Relaxed structures from a DFT study of these cases:
- the etch step (*Si)(*SiH)2SiH + Cl2(g) → (*SiH)2SiHCl + *SiCl (Cl2 breaking the Si-Si back bond) on Si(110), with one H on each top Si atom
- the etch step Cl2(g) → Cl (on the site's neighbour Si) + Cl (on the site's own Si), with the surface's Si-Si parted (the first reaction of Cl2 near the Si-Si back bond of (*Si)(*SiH)2SiH) on Si(110), with one H on each top Si atom

They can include metastable forms, forms that only their symmetry keeps from distorting, and reference structures, such as a clean host or a free molecule. Many lattices were held, and may come from another functional. Learned potentials proposed many of the starting structures, and made any amorphous part.

A slab (2 Cl, 24 H and 60 Si atoms), relaxed in r2SCAN+rVV10 with the first 24 atoms held:
86
Lattice="11.531 0 0 0 10.8715 0 0 0 27.5" pbc="T T F"
H 0 0.874 6
H 3.844 0.874 6
H 7.687 0.874 6
H 1.922 3.203 6
H 5.766 3.203 6
H 9.609 3.203 6
H 0 6.309 6
H 3.844 6.309 6
H 7.687 6.309 6
H 1.922 8.639 6
H 5.766 8.639 6
H 9.609 8.639 6
Si 0 0 7.214
Si 3.844 0 7.214
Si 7.687 0 7.214
Si 1.922 4.077 7.214
Si 5.766 4.077 7.214
Si 9.609 4.077 7.214
Si 0 5.436 7.214
Si 3.844 5.436 7.214
Si 7.687 5.436 7.214
Si 1.922 9.513 7.214
Si 5.766 9.513 7.214
Si 9.609 9.513 7.214
Si 0 1.359 9.126
Si 3.844 1.36 9.127
Si 7.688 1.361 9.125
Si 1.922 2.717 9.126
Si 5.766 2.717 9.125
Si 9.61 2.717 9.126
Si 3.844 6.797 9.123
Si 7.687 6.795 9.127
Si 11.53 6.796 9.126
Si 1.921 8.153 9.126
Si 5.766 8.154 9.126
Si 9.607 8.154 9.127
Si 0 -0.001 11.043
Si 3.845 0.001 11.045
Si 7.686 0.002 11.043
Si 1.922 4.077 11.043
Si 5.766 4.077 11.044
Si 9.609 4.078 11.043
Si 0 5.435 11.042
Si 3.845 5.434 11.036
Si 7.687 5.436 11.045
Si 1.922 9.514 11.042
Si 5.766 9.514 11.043
Si 9.607 9.514 11.044
Si 3.846 6.803 12.947
Si 0 1.358 12.96
Si 3.846 1.359 12.965
Si 7.686 1.36 12.963
Si 1.922 2.714 12.959
Si 5.766 2.722 12.966
Si 9.61 2.717 12.959
Si 0 6.795 12.959
Si 7.688 6.793 12.965
Si 1.92 8.154 12.959
Si 5.771 8.157 12.964
Si 9.609 8.154 12.96
Si 3.838 5.414 14.837
Si 1.913 4.082 14.868
Si 5.77 4.088 14.88
Si 9.609 4.083 14.868
Si 7.691 5.43 14.879
Si 11.527 5.429 14.867
Si 1.924 9.52 14.868
Si 5.768 9.52 14.876
Si 9.612 9.523 14.867
Si 0.003 10.862 14.868
Si 3.846 10.861 14.873
Si 7.689 10.862 14.87
H 3.806 6.328 16.039
H 0.005 0.862 16.081
H 3.842 0.86 16.088
H 7.693 0.862 16.084
H 1.925 3.221 16.089
H 5.752 3.213 16.09
H 9.618 3.208 16.079
H -0.001 6.298 16.083
H 7.705 6.3 16.092
H 1.922 8.646 16.081
H 5.768 8.644 16.087
H 9.619 8.65 16.078
Cl 4.978 6.07 17.93
Cl 6.023 5.969 19.656

A slab (2 Cl, 24 H and 60 Si atoms), relaxed in r2SCAN+rVV10 with the first 24 atoms held:
86
Lattice="11.531 0 0 0 10.8715 0 0 0 27.5" pbc="T T F"
H 0 0.874 6
H 3.844 0.874 6
H 7.687 0.874 6
H 1.922 3.203 6
H 5.766 3.203 6
H 9.609 3.203 6
H 0 6.309 6
H 3.844 6.309 6
H 7.687 6.309 6
H 1.922 8.639 6
H 5.766 8.639 6
H 9.609 8.639 6
Si 0 0 7.214
Si 3.844 0 7.214
Si 7.687 0 7.214
Si 1.922 4.077 7.214
Si 5.766 4.077 7.214
Si 9.609 4.077 7.214
Si 0 5.436 7.214
Si 3.844 5.436 7.214
Si 7.687 5.436 7.214
Si 1.922 9.513 7.214
Si 5.766 9.513 7.214
Si 9.609 9.513 7.214
Si 3.849 1.364 9.126
Si 7.685 1.362 9.128
Si 11.518 1.372 9.113
Si 1.922 2.711 9.12
Si 9.6 2.725 9.125
Si 0.006 6.791 9.121
Si 3.849 6.792 9.126
Si 7.683 6.788 9.133
Si 9.612 8.139 9.117
Si 1.926 8.155 9.124
Si 5.768 8.153 9.125
Si 5.764 2.727 9.15
Si 3.859 0.011 11.045
Si 11.511 0.02 11.023
Si 1.925 4.064 11.036
Si 9.604 4.074 11.049
Si 0.004 5.42 11.027
Si 3.835 5.431 11.047
Si 5.778 9.517 11.039
Si 9.616 9.493 11.027
Si 1.91 9.567 11.003
Si 7.711 10.857 11.031
Si 5.764 4.068 11.104
Si 7.682 5.426 11.055
Si 11.522 1.369 12.948
Si 1.937 2.695 12.946
Si 0.009 6.801 12.916
Si 3.765 6.904 12.88
Si 9.599 8.116 12.934
Si 1.86 8.238 12.91
Si 3.855 1.331 12.996
Si 7.726 1.306 12.969
Si 5.798 2.656 13.01
Si 9.613 2.736 12.982
Si 7.656 6.775 12.975
Si 5.748 8.155 12.953
H 5.053 4.98 14.663
Si 11.5 0.006 14.848
Si 1.946 4.066 14.842
Si 0.086 5.471 14.835
Si 3.698 5.581 14.779
Si 9.635 9.458 14.841
Si 9.715 4.145 14.876
Si 7.778 5.454 14.918
Si 1.879 9.54 14.861
Si 5.764 9.488 14.874
Si 3.835 10.822 14.899
Si 7.713 10.771 14.864
Si 6.425 3.554 15.109
H 7.473 2.576 15.5
H 0.102 6.341 16.048
H 7.756 0.662 16.143
H 3.827 0.813 16.113
H 11.461 0.872 16.065
H 1.974 3.257 16.093
H 9.756 3.296 16.103
H 7.708 6.313 16.136
H 5.803 8.612 16.077
H 9.675 8.586 16.054
H 1.799 8.655 16.055
Cl 3.707 6.633 16.556
Cl 5.192 3.334 16.773

A slab (2 Cl, 24 H and 60 Si atoms), relaxed in r2SCAN+rVV10 with the first 24 atoms held:
86
Lattice="11.531 0 0 0 10.8715 0 0 0 25" pbc="T T F"
H 0 0.874 6
H 3.844 0.874 6
H 7.687 0.874 6
H 1.922 3.203 6
H 5.766 3.203 6
H 9.609 3.203 6
H 0 6.309 6
H 3.844 6.309 6
H 7.687 6.309 6
H 1.922 8.639 6
H 5.766 8.639 6
H 9.609 8.639 6
Si 0 0 7.214
Si 3.844 0 7.214
Si 7.687 0 7.214
Si 1.922 4.077 7.214
Si 5.766 4.077 7.214
Si 9.609 4.077 7.214
Si 0 5.436 7.214
Si 3.844 5.436 7.214
Si 7.687 5.436 7.214
Si 1.922 9.513 7.214
Si 5.766 9.513 7.214
Si 9.609 9.513 7.214
Si 0 1.371 9.123
Si 3.837 1.366 9.114
Si 7.694 1.365 9.114
Si 1.922 2.73 9.132
Si 5.766 2.719 9.137
Si 9.61 2.729 9.132
Si 0 6.781 9.123
Si 3.843 6.792 9.14
Si 7.687 6.792 9.139
Si 1.908 8.141 9.119
Si 5.765 8.143 9.116
Si 9.622 8.141 9.119
Si 1.925 4.097 11.049
Si 9.606 4.098 11.048
Si 1.883 9.495 11.032
Si 5.765 9.511 11.015
Si 9.648 9.495 11.032
Si 3.81 10.817 10.976
Si 7.721 10.818 10.977
Si 0 0.04 11.056
Si 5.765 4.098 11.062
Si 0 5.449 11.057
Si 3.842 5.454 11.084
Si 7.689 5.454 11.083
Si 5.765 2.498 12.78
Si 3.783 1.283 12.873
Si 7.748 1.284 12.873
Si 0 1.444 12.968
Si 1.961 2.766 12.976
Si 9.571 2.767 12.975
Si 0 6.783 12.996
Si 3.853 6.834 12.999
Si 7.677 6.833 12.998
Si 1.909 8.166 12.972
Si 5.766 8.196 12.953
Si 9.622 8.166 12.973
Si 3.827 0.017 14.843
Si 7.705 0.017 14.842
Si 0.001 0.065 14.85
Cl 5.764 3.18 14.763
Si 5.766 9.584 14.846
Si 2.009 4.117 14.918
Si 9.519 4.116 14.918
Si 11.53 5.381 14.896
Si 1.896 9.569 14.86
Si 9.636 9.57 14.86
Si 3.698 5.783 15.109
Si 7.829 5.782 15.109
H 2.979 6.834 15.896
H 8.548 6.833 15.895
H 3.814 0.939 16.015
H 7.716 0.94 16.014
H 0.001 0.914 16.079
H 2.003 3.216 16.109
H 9.527 3.217 16.11
H -0.001 6.271 16.097
H 5.768 8.722 16.062
H 1.841 8.751 16.105
H 9.69 8.751 16.105
Si 5.763 5.687 16.306
H 5.763 6.918 17.142
Cl 5.761 4.19 17.749
